First-principles data

Calculations on C_N (next to 6 Nb) in tantalum niobium nitride Ta3Nb2N5 in P-6m2, hexagonal (6.67% C substitution) with r2SCAN yield a lattice constant a of 2.949 Å, a c-axis lattice parameter of 14.39 Å, an avg. dopant–NN distance (6 neighbors) of 2.226 Å and an atomic volume change ΔΩ/Ω_0 of 0.334 %.

With LDA, we obtain for Al2Ni10SeS3 in Amm2, orthorhombic a density of states within about 0.4 eV of the Fermi energy of 0.565 states/eV per atom.

With WC, we obtain for the (11-20) face of yttrium hafnium phosphide YHfP2 in R-3m, rhombohedral (3.8 Å thin film) a work function of 3.2 eV.

Calculations on the (100) face of lanthanum iron germanide LaFeGe3 in I4mm, tetragonal (6.5 Å thin film) with PBEsol yield a theoretical E_gap of 0.0 eV.